| Formula | Symmetry | System | Functional | Remark | Result |
|---|---|---|---|---|---|
| Sn₄Si₃GeO₁₆ | Imm2 | neutral missing O atom (site 6 of 8), 24 atoms/cell | HSE06+D3(BJ) | - | calculated widest gap near the Fermi level 2.433 eV; calculated gap between filled and empty levels 2.433 eV |
| Hf₅GaSn₃ | P6₃/mcm | Sc substituting for Hf (8-fold site), site fraction 1/20 | DFT-PBEsol | - | lattice constant a 8.541 Å; lattice constant c 5.761 Å; mean distance from the doped site to its 8 nearest neighbours 2.977 Å; change in volume per atom 0.179 % |
| MgHgSeTe | R3m | Sb substituting for Te (next to 3 Hg and 1 Mg), site fraction 1/8 | DFT-r2SCAN | doubtful: the moment doesn't fit the electron count, so bands are partly filled on this k-mesh | net spin moment of the cell 0.557 μB; largest spin moment on one atom 0.100 μB |
| SnPtS₄ | P3̄m1 | ε_biaxial = +2%, strain plane (0001) | PBE+D3(BJ) | - | calculated widest gap near the Fermi level 0.360 eV; calculated gap between filled and empty levels 0.360 eV |
| RuNbO₄ | Cmmm | (100) face, 6.5 Å thick | MACE-MPA-0 (machine-learned potential) | - | surface energy 0.9 J/m2 |
| GeSc₂SeTe₃ | Imm2 | (100) face, 14.5 Å thick | DFT-HSE06 | - | ionization potential 5.0 eV |
| TaSnS₂Se₂ | P2/m | - | PBE+D3(BJ) | - | mean spacing of the layers 5.787 Å |
| PbSi₃C₃Sn | R3m | 2D form, 2 ML | optB88-vdW | - | density of states within about 0.2 eV of the Fermi level 0.221 states/eV per atom |